Computed values

O-decorated C54 TiSi2(001)/C54 TiSi2(001) interface (6.8 O atoms nm⁻²), listed from the bottom up, close-packed rows parallel, with a the shortest axis and c the longest | LAK + Landauer transport (remark: the same calculation in r2SCAN missed its lab check on sharp joins of pure metals; an idealized interface; a lower structure may exist) | RA: 3.69 fΩ m² | mean probability of electron backscattering at the interface: 66.7 % | Landauer conductance per unit area: 0.1808 ×10¹⁵ S/m²
the aqueous oxidation of the Ge-H bond of GeH(GeH3)(OH)-H (a cluster model of germanium) by HO2⁻, 3 further explicit waters, etchant at 1 mol/L, multistep oxidation | ωB97M-V/SMD//B3LYP-D4 (remark: this method missed its lab check) | G_rel of the reactant complex (RC) at 25 °C, with the infinitely separated reactants set to zero: 13.5 kJ mol⁻¹ | G_rel of the intermediate (adduct, 25 °C, separated reactants as reference): 14.3 kJ mol⁻¹ | Gibbs free energy of the product complex relative to the separated reactants at 25 °C: -356.0 kJ mol⁻¹
a-In–Ga–Zn–O with cation ratio In:Ga:Zn = 1:1:4, metal with a share of the trapped electrons at interstitial H (charge -1; with two electrons trapped on metals) | r2SCAN ΔSCF (remark: not checked against measurements; a learned potential made the glass; without the cell's charged background, about 0.2 eV higher per unit of positive charge; most sites may ionize in a larger cell; some sites include a lasting rearrangement of the glass; most sites are probably less stable than at charge +1) | Zn 2p ⟨ΔE_b⟩ over 9 Zn sites (zero at the mean Zn binding energy of the film without defects): -0.11 eV | Zn 2p XPS binding-energy shift from the element's average in the defect-free film (lowest of 9 sites occupied by Zn): -0.61 eV | XPS binding-energy shift of Zn 2p from the zinc average in the defect-free film (highest value among 9 sites where the probed atom is Zn): 0.27 eV
reaction Ir(MeCp)(chd)* + O* → Ir(MeCp)* + cyclo[CH(O)CHCH2CH2CHCH]* on Ir(111), chd: 1,3-cyclohexadiene | RPBE//rev-vdW-DF2 (remark: the path may rise further; only an estimate, as no saddle converged) | activation barrier with respect to the separately adsorbed reactants: 1.16 eV
gas-phase atomization of LaS to La + S | B2GP-PLYP-D3(BJ)//ωB97X-D3(BJ) (remark: not checked against measurements; includes a large, rough spin-orbit shift; spin-contaminated; an atom's spin-orbit lowering may be too small) | BDE(0 K): 5.89 eV
reaction Al(Me-amd)Cl2* → AlCl2* + Me-amd* on Al-terminated RuAl(100), Me-amd: N,N'-dimethylacetamidinate | harmonic transition-state theory on optB88-vdW//rev-vdW-DF2 (remark: the same calculation in rev-vdW-DF2 missed its lab check on barriers) | log10 of the forward rate constant in s⁻¹ at 200 °C: -1.0 | log10 of the forward rate constant in s⁻¹ at 300 °C: 1.7 | log10 of the forward rate constant in s⁻¹ at 400 °C: 3.6 | base-10 logarithm of the per-site reverse rate constant in s⁻¹ at 300 °C and unit coverages: 4.3 | log10 of the reactive sticking probability at 300 °C: 0.0
amorphous Ga2O3, Ga atom (bonded to 4 O; to 5 O without the defect; 3.61 Å from the defect) at an O vacancy holding one H (charge -1; as H on metal; the missing O was bonded to 3 Ga; nearest metals Ga at 1.1 Å, Ga at 1.6 Å, Ga at 2.5 Å, Ga at 3.1 Å and Ga at 3.4 Å) | r²SCAN (remark: such values missed their lab check; a learned potential made the glass; metals trap two of the electrons, and in HSE06 such forms are almost never as stable as charge +1) | ⁷¹Ga QCC (C_Q): 11.3 MHz | EFG tensor asymmetry: 0.83
tetragonal (P42/nmc) Hf0.5Zr0.5O2 with Al on 3.12% of the cation sites and Ta on 3.12% of the cation sites, stress-free, one quasi-random Hf15Zr15AlTaO64 cell | PBEsol (remark: not checked against measurements) | shortest axis of the pseudocubic unit cell: 5.050 angstrom | pseudocubic lattice parameter b_pc, with a_pc ≤ b_pc ≤ c_pc: 5.051 angstrom | maximum pseudocubic lattice parameter: 5.181 angstrom
CH3N(CH2)CH2 adsorbed on Mo(110) | rev-vdW-DF2 | q_Bader(ads): -0.76 e | ΔΦ_ads at an area of 1.12 nm² per adsorbate: -0.90 eV | harmonic ν_max of the adsorbate: 3030 cm-1
amorphous In-Ga-Zn oxide (In:Ga:Zn = 2:1:3), O atom (bonded to 1 Ga and 3 Zn; 3.75 Å from the defect) at interstitial H (charge -1; as H on metal; nearest metals Ga at 1.6 Å, Ga at 2.0 Å, Zn at 2.6 Å, Zn at 3.1 Å and In at 3.3 Å) | LAK on r2SCAN geometries (remark: such values missed their lab check; a learned potential made the glass; usually not the lowest form at this charge) | NQCC C_Q for ¹⁷O: -2.39 MHz
SiCl2SiCl3* → SiCl3* + SiCl2* on Co/Si-terminated CoSi(100) | harmonic transition-state theory on r2SCAN+rVV10//rev-vdW-DF2 (remark: the same calculation in rev-vdW-DF2 missed its lab check on barriers; an adsorbate has partly split; the saddle has no imaginary mode on a rigid slab; the barrier may be far too high, as the path may not begin at the reactant's lowest pose; the slab's lower magnetic state isn't used) | log10 of the forward rate constant in s⁻¹ at 200 °C: 7.0 | log10 of the forward rate constant in s⁻¹ at 300 °C: 8.1 | log10 of the forward rate constant in s⁻¹ at 400 °C: 8.8
amorphous In-Ga-Zn oxide (In:Ga:Zn = 1:3:2), O atom (neighbours Ga at 1.95 Å (which has 5 O), Zn at 1.96 Å (4 O), Zn at 2.00 Å (4 O), In at 2.20 Å (5 O)), defect-free, quenched sample 3 | HSE06 ΔSCF on r2SCAN geometries (remark: not checked against measurements; a learned potential made the glass) | core-electron binding energy shift ΔCEBE of O 1s from the O mean in the defect-free film: 0.05 eV